Computed values

OFR2 run on Heusler TiCu₂Al finished: near-Fermi-level density of states (DOS, window half-width ≈ 0.4 eV) = 0.427 states/eV per atom
HSE06+D3(BJ) run on Sn₂Pt₃S₂Se₈ [#156], phosphorus substitutional on sulfur (P_S) (next to 3 Pt), 1 in every 6 substituted finished: near-Fermi-level density of states (DOS, window half-width ≈ 0.4 eV) = 0.092 states/eV per atom
PET-OMat-S (machine-learned potential) run on CaCo₂Sn₂ [#139] finished: elastic stiffness c44 = 25.66 GPa, ν_VRH = 0.329, longitudinal sound velocity v_l (polycrystalline) = 4.136 km s⁻¹, speed of sound (shear waves, polycrystal) = 2.088 km s⁻¹, Debye temperature from elastic constants = 255.3 K
r²SCAN+D3(BJ) run on ScBiSb2Te6 [R3m], Hf substituting for Bi, 1 in 4 finished: length of lattice vector a = 4.243 Å, lattice parameter c = 62.14 Å, average distance from the impurity site to the 6 nearest atoms = 2.945 Å, relative change in volume per atom = -0.947 %